First-principles data

At the HSE06 level, interstitial O near the Al₂O₃/As-terminated In₀.₅Ga₀.₅As(001) interface (0.4 Å into the In0.5Ga0.5As from interface 1, the upper As-terminated (001) face of In0.5Ga0.5As against Al2O3, bonded to 3 Al at charge 0, bonded to 3 Al at charge -2) (remark: one site in one model; the defect moves or rebonds away from this site) shows a net spin moment (charge state 0) of 0.00 μB, a length of the O atom's shortest bond, to Al (charge state 0) of 1.748 Å and an intrinsic atomic orbital (IAO) charge of the O atom (charge state 0) of -0.91 e. According to HSE06, C on Hf's site near the interface of amorphous HfO2 on amorphous SiO2 (0.1 Å into the amorphous SiO2 from interface 2, at a site bonded to 7 O) (remark: one site in one model) has a net spin moment (charge state -1) of 1 μB, a length of the C atom's shortest bond, to O (charge state -1) of 1.251 Å, an intrinsic atomic orbital (IAO) charge of the C atom (charge state -1) of 0.78 e and a largest Hirshfeld spin of one atom, on Hf (charge state -1) of 0.26 μB. According to HSE06, Ga_Hf near the a-HfO₂/a-InGaZnO₄ interface (1.7 Å into the amorphous HfO2 from interface 2, at a site bonded to 6 O) (remark: one site in one model) has a net spin moment (charge state -1) of 0.00 μB, a length of the Ga atom's shortest bond, to O (charge state -1) of 1.871 Å and an intrinsic atomic orbital (IAO) charge of the Ga atom (charge state -1) of 1.01 e. At the HSE06 level, N on O's site near the interface of Al2O3 on Al0.25Ga0.75N(0001) (2.9 Å into the amorphous Al2O3 from interface 2, the N face, (000-1), of Al0.25Ga0.75N against Al2O3, at a site bonded to 3 Al) (remark: one site in one model) shows a net spin moment (charge state +3) of 2 μB, a length of the N atom's shortest bond, to O (charge state +3) of 1.215 Å, an intrinsic atomic orbital (IAO) charge of the N atom (charge state +3) of -0.22 e and a largest Hirshfeld spin of one atom, on O (charge state +3) of 0.86 μB. At the HSE06 level, P replacing one Si atom near the interface of the SiO₂/Si(001) stack after H addition (2.7 Å into the Si from interface 1) (remark: one site in one model) shows a net spin moment (charge state 0) of 0.00 μB. At the HSE06 level, a near-interface Si vacancy in Al₂O₃/Si(001) (4.6 Å into the Si from interface 1, the upper (001) face of Si against Al2O3, at a site bonded to 4 Si) (remark: one site in one model) shows a net spin moment (charge state +2) of 0.00 μB and a shortest distance across the vacancy, Si-Si (charge state +2) of 2.80 Å. At the HSE06+D3(BJ) level, an S vacancy with added N near the interface of amorphous HfO2 on monolayer MoS2 (1.5 Å into the monolayer MoS2 from interface 1) (remark: one site in one model) shows a net spin moment (charge state +1) of 0.00 μB, a length of the N atom's shortest bond, to Mo (charge state +1) of 1.963 Å and an intrinsic atomic orbital (IAO) charge of the N atom (charge state +1) of -0.57 e. At the HSE06 level, Ga_Hf near the a-HfO₂/a-In₃GaZn₂O₈ interface (1.2 Å into the amorphous HfO2 from interface 2, at a site bonded to 6 O) (remark: one site in one model) shows a net spin moment (charge state +1) of 0.00 μB, a length of the Ga atom's shortest bond, to O (charge state +1) of 1.847 Å and an intrinsic atomic orbital (IAO) charge of the Ga atom (charge state +1) of 1.04 e. At the HSE06 level, a Si vacancy with 3 added H near the amorphous SiO₂/amorphous InGaZnO₄ interface (1.8 Å into the amorphous SiO2 from interface 1) (remark: one site in one model) shows a net spin moment (charge state -1) of 0.00 μB. At the HSE06 level, a near-interface V_Si in the ZrO₂/SiO₂/Si(001) gate stack (7.2 Å into the Si from interface 1, the upper (001) face of Si against SiO2, at a site bonded to 4 Si) (remark: one site in one model) shows a net spin moment (charge state 0) of 0.00 μB and a shortest distance across the vacancy, Si-Si (charge state 0) of 2.98 Å. At the HSE06 level, interstitial H near the interface of SiO2 on relaxed Si0.25Ge0.75(001) (8.6 Å into the Si0.25Ge0.75 from interface 1, bonded to 1 Ge + 1 Si at charge +1, bonded to 1 Si at charge -1) (remark: one site in one model) shows a net spin moment (charge state 0) of 1 μB, a length of the H atom's shortest bond, to Si (charge state 0) of 1.608 Å, an intrinsic atomic orbital (IAO) charge of the H atom (charge state 0) of -0.09 e and a largest Hirshfeld spin of one atom, on Ge (charge state 0) of 0.25 μB. According to HSE06, O_i near the a-HfO₂/a-InGaZn₄O₇ interface (4.0 Å into the amorphous InGaZn4O7 from interface 2, bonded to 1 O at charge +2, bonded to 4 Zn at charge -2) (remark: one site in one model) has a net spin moment (charge state +2) of 2 μB, a length of the O atom's shortest bond, to O (charge state +2) of 1.198 Å, an intrinsic atomic orbital (IAO) charge of the O atom (charge state +2) of 0.05 e and a largest Hirshfeld spin of one atom, on O (charge state +2) of 0.96 μB. At the HSE06 level, F on N's site with added H near the interface of Si3N4 on the polar faces of GaN (3.2 Å into the GaN from interface 1, the Ga face, (0001), of GaN against Si3N4) (remark: one site in one model) shows a net spin moment (charge state +1) of 0.00 μB. According to HSE06, interstitial H near the interface of orthorhombic Hf0.5Zr0.5O2(100) on amorphous Al2O3 (0.2 Å into the orthorhombic Hf0.5Zr0.5O2 from interface 2, bonded to 1 O at charge +1, bonded to 1 Al at charge -1) (remark: one site in one model) has a net spin moment (charge state +1) of 0.00 μB, a length of the H atom's shortest bond, to O (charge state +1) of 0.991 Å and an intrinsic atomic orbital (IAO) charge of the H atom (charge state +1) of 0.36 e. At the HSE06 level, V_Ga near the interface of SiO₂ on the polar faces of GaN (3.3 Å into the GaN from interface 1, the Ga face, (0001), of GaN against SiO2, at a site bonded to 4 N) (remark: one site in one model) shows a net spin moment (charge state 0) of 3 μB, a shortest distance across the vacancy, N-N (charge state 0) of 3.44 Å and a largest Hirshfeld spin of one atom, on N (charge state 0) of 0.80 μB. According to HSE06, a Si dangling bond (backed by three O) with added S near the interface of SiO2 on Si0.75Ge0.25(110) strained to Si (4.3 Å into the amorphous SiO2 from interface 2) (remark: one site in one model) has a net spin moment (charge state -1) of 0.00 μB, a length of the S atom's shortest bond, to Si (charge state -1) of 1.972 Å and an intrinsic atomic orbital (IAO) charge of the S atom (charge state -1) of -0.76 e.